First-principles data

Q: What does DFT (PBE) give for the (100) facet of AlMn₂As (space group P2₁) (9.4 Å slab)?
A: The DOS within ~0.2 eV of EF is 0.710 states/eV per atom, the spin polarisation in the vicinity of the Fermi level is 0.16 % and the maximum spin magnetic moment on a single atom is 2.748 Bohr magnetons.

Q: What does DFT (PBE) give for the (100) facet of TiSi2-type TiGe₂ (5.1 Å slab)?
A: The DOS within ~0.2 eV of EF is 0.502 states/eV per atom.

Task: estimate the r2SCAN meta-GGA result for the (110) facet of Cu₂SrN₂ (space group P2/m) (5.0 Å slab).
Answer: DOS within ~0.2 eV of EF 0.729 states/eV per atom

Q: What does r²SCAN+rVV10 give for a 2D sheet of GeIn₂Te₄ (space group R-3m) (2-layer)?
A: The DOS within ~0.2 eV of EF is 0.188 states/eV per atom.

Task: estimate the r2SCAN meta-GGA result for the (0001) surface of LiAg2 (space group P-3m1) (20.6 Å film).
Answer: DOS within ~0.2 eV of EF 0.272 states/eV per atom

Q: What does DFT (PBE) give for the (001) surface of tetragonal WSi2 (space group I4/mmm) (7.9 Å film)?
A: The DOS within ~0.2 eV of EF is 0.618 states/eV per atom.

Q: What does RPBE+D3 give for the (110) facet of GaLiAu (space group F-43m) (19.1 Å slab)?
A: The DOS within ~0.2 eV of EF is 0.386 states/eV per atom.

Task: estimate the PBE+D3(BJ) result for 1T-TaS₂.
Answer: DOS within ~0.2 eV of EF 0.468 states/eV per atom and Fermi velocity averaged over the Fermi surface 5.561 10⁵ m/s

Q: What does rSCAN give for the (001) facet of rock-salt ScSe (13.5 Å slab)?
A: The DOS within ~0.2 eV of EF is 0.559 states/eV per atom.

Task: estimate the DFT (PBE) result for the (0001) facet of MnNb₂ (space group P-3m1) (8.5 Å slab) (remark: doubtful).
Answer: DOS within ~0.2 eV of EF 0.870 states/eV per atom

Q: What does PBE+D4 give for AgLi₃ (space group Fm-3m)?
A: The DOS within ~0.2 eV of EF is 0.375 states/eV per atom and the Fermi velocity averaged over the Fermi surface is 7.529 10⁵ m/s.

Task: estimate the r2SCAN meta-GGA result for WNbTe₄ (space group Cm).
Answer: DOS within ~0.2 eV of EF 0.489 states/eV per atom

Task: estimate the optB88-vdW result for a sheet of WTe2 (space group Pmn21) (2 layers).
Answer: DOS within ~0.2 eV of EF 0.175 states/eV per atom

Q: What does r2SCAN meta-GGA give for Ru2PtNi2Al5 (space group P4/mmm)?
A: The DOS within ~0.2 eV of EF is 0.392 states/eV per atom.

Q: What does WC give for the (100) facet of AlNi₂Y₂ (space group Immm) (8.3 Å slab)?
A: The DOS within ~0.2 eV of EF is 0.878 states/eV per atom.

Q: What does DFT (PBE) give for the (10-11) surface of Fe2Ni (space group P-3m1) (7.9 Å film)?
A: The DOS within ~0.2 eV of EF is 1.090 states/eV per atom, the spin polarisation in the vicinity of the Fermi level is -69.23 % and the maximum spin magnetic moment on a single atom is 2.840 Bohr magnetons.